First-principles data

Compound	Symmetry	Case	Functional	Remark	Result
dissociation of adsorbed CH₃OH into adsorbed CH₃ and adsorbed OH on Ir(211) bearing 1.6 acetylacetonate ligands per nm²	-	1.82 nm² cell, acac: acetylacetonate	rev-vdW-DF2	the layer has a lower arrangement that the search missed; the barrier may be too high, as the path starts above the reactants' lowest state; the search may have missed a lower arrangement of the layer	carbon-oxygen distance in the activated complex (bond being broken) 1.85 Å; imaginary frequency of the transition state (magnitude, rigid slab) 591 cm-1; Q_ads^TS (Bader, net) -0.09 e; zero-point energy correction to the forward activation energy -0.14 eV
amorphous Ga-Zn-O with Ga:Zn = 2:1	-	O atom (bonded to 2 Ga and 1 Zn; 3.69 Å from the defect) at interstitial H (charge -1; as H on metal; nearest metals Ga at 1.6 Å, Zn at 1.8 Å, Zn at 3.0 Å, Ga at 3.4 Å and Ga at 3.4 Å)	r²SCAN	such values missed their lab check; a learned potential made the glass; usually not the lowest form at this charge	¹⁷O C_Q 5.26 MHz; asymmetry parameter η of the electric field gradient tensor 0.89
the aqueous equilibrium [Ag(C3H3O4)(H2O)2] ⇌ [Ag(C3H2O4)(H2O)2]⁻ + H⁺	-	ligand, in any protonation state: malonate	PBE0-D3(BJ)/SMD//B3LYP-D4 with no outer waters and a literature proton hydration energy	the same calculation in ωB97M-V/SMD missed its lab check; the method's mean absolute error on like measurements is 4.1 log units	acid ionization constant (pK_a) at 25 °C 10.6
RhCl adsorbed on (110)-oriented, Al/Rh-terminated RhAl after prior adsorption of 6.9 Al(CH₃) per nm²	-	1.01 nm² of surface per periodic cell	RPBE//rev-vdW-DF2	the same calculation in rev-vdW-DF2 missed its lab check on clean surfaces; an adsorbed state may be short-lived	E_f [reference phases: Rh(s), HCl(g), H₂(g)] -1.43 eV; ΔE_ads relative to the clean surface (positive = weaker adsorption) -1.46 eV
bare wurtzite ZnO(10-10)	-	etch step *OH + *OH → *O + H2O(g) (H2O forming from OH and a neighbouring OH; once the site has reacted with 2 HF), 1.34 nm² cell	r2SCAN+rVV10	not checked against measurements; the initial surface may have a lower form	reaction energy for infinitely separated products 2.17 eV; reaction energy to the adsorbed products, before desorption 0.58 eV
clean Si(111)-2×2 with adatoms	-	band of the Si-Ge stretch of GeH3 bonded to Si (mixed with the motion of the slab's own bonds; 2 modes per cell) at the reacting site after the step Ge2H6(g) → GeH3* + GeH3* (at an adatom and the nearest rest atom (bare Si and bare Si)), cell covering 1.5 square nanometres	GGA-PBEsol	the product may have lower forms	average interatomic distance in the bonds that stretch 2.384 Å
H-covered Ge(001)-2×1	-	reaction Ga(CH3)3(g) + H* → Ga(CH3)2* + CH4(g) (exchange with a surface group; the two bonds swap partners) at a surface Ge atom, 2.56 nm² cell	transition-state theory on rev-vdW-DF2//r2SCAN+rVV10	not checked against measurements	log10 of the reaction rate per free site in s⁻¹ from the gas at 1 Torr and 300 °C -3.2; log10 of the reaction rate per free site in s⁻¹ from the gas at 1 Torr and 400 °C -2.6; log10 of the reaction rate per free site in s⁻¹ from the gas at 1 Torr and 500 °C -2.1; log10(k/s⁻¹) from the adsorbed state at 300 °C 4.9; log10(k/s⁻¹) from the adsorbed state at 400 °C 5.9; log10(k/s⁻¹) from the adsorbed state at 500 °C 6.7
gas-phase dissociative electron attachment e⁻ + P(SMe)3 → P(SMe)2⁻ + SMe	-	-	r2SCAN-D4//ωB97X-D3(BJ)	not checked against measurements	0 K thermochemical limit for the reaction 0.88 eV
In-Ga-Zn oxide (amorphous, 3:1:1 metal atomic ratio)	-	In atom (bonded to 4 O at 2.06 to 2.11 Å), sample 8, generated by quenching, no defect introduced	HSE06 on r2SCAN geometries	such values missed their lab check, which had only other elements; a learned potential made the glass	C_Q (e²qQ/h) of ¹¹⁵In -115 MHz
hydroxylated α-Al₂O₃(0001) with 15.3 bridging OH per nm²	-	reaction O-H* + AsCl3 → O-AsCl2* + HCl (first ligand exchange), calculated in a cell of 1.37 square nanometers	r2SCAN+rVV10	-	top of the slab's occupied states referenced to vacuum before the step -5.57 eV; lowest unoccupied eigenvalue of the slab prior to the step (E_vac = 0) -0.60 eV; slab HOMO energy vs. vacuum after reaction (any gas-phase product removed) -6.55 eV; lowest unoccupied eigenvalue of the final-state slab (E_vac = 0, any gas-phase product removed) -1.97 eV
rhombohedral LaAlO3	R-3c	C on La's site	HSE	r2SCAN misplaces the host's 4f levels; the host's gap may be too narrow; this method missed its lab check	transition level ε(+1/-1) measured from the VBM 3.28 eV; transition level ε(+1/-1) measured down from the CBM 2.20 eV; transition level ε(-1/-2) measured from the VBM 4.48 eV; transition level ε(-1/-2) measured down from the CBM 1.00 eV
a-InGaZnO₄ (6.9 OH/nm²)	-	band of the Ga-O stretch of OH bonded to Ga (one mode per cell) at the reacting site after the step O-H* + O-AlCl2* → (O)2AlCl* + HCl (earlier: AlCl3 monomer binds at O-H and loses Cl as HCl), cell covering 1.2 square nanometres	GGA-PBEsol	not checked against measurements; one small patch, and a learned potential made the glass; other bonds also changed, which the equation doesn't show; the product may have lower forms	IIR per cell (E ⊥ surface) 17 km/mol